{"formula": "Sc2ZrNbGe2", "sg": "P-4m2", "xc": "r2SCAN", "average DOS within approximately ±0.2 eV of the Fermi level [states/eV per atom]": 0.718}
{"formula": "ZrSn₂Se₆", "sg": "R3̄, no. 148", "case": "lattice parameters set to TiSn₂Se₆ values", "xc": "rVV10", "average DOS within approximately ±0.2 eV of the Fermi level [states/eV per atom]": 0.364}